compound  system  functional  remark  free-surface segregation energy from an interstitial site in bulk CuAl2 (negative if bound) (solute on the CuAl2 fracture surface) [eV]
interstitial O at the coincidence interface of Al-terminated θ-CuAl2(001) with O-terminated α-quartz SiO2(0001)  1 solute per 1.08 nm², 3:5 surface unit cell match, twist angle 15°, SiO2 strain 3.5% and -0.4%  r²SCAN  not checked against measurements; an idealized interface, with no sites tried inside the SiO2; the partner has distorted; the conductor would break within itself first; the fracture surfaces are metastable; the bare oxygen-rich face may have a lower form  -0.70